First-principles data

According to ωB97X-D3(BJ), gaseous AlCpMe2⁻ (doublet, rearranged, anion of: (cyclopentadienyl)dimethylaluminium) (remark: the ion is at best metastable) has a minimum Al-C distance of 1.992 Å.

At the PBE0-D3(BJ) level, gaseous Al(EtCp)I2 shows a minimum Al–C distance between the central atom and the ligands of 2.200 Å, a longest Al-C bond length from the central atom to a ligand of 2.239 Å, an Al-I coordination bond length, from central Al to ligand I of 2.517 Å, a q_IAO(Al) of the central atom of 0.76 e and a q(Al) from Bader analysis, central atom of 2.27 e.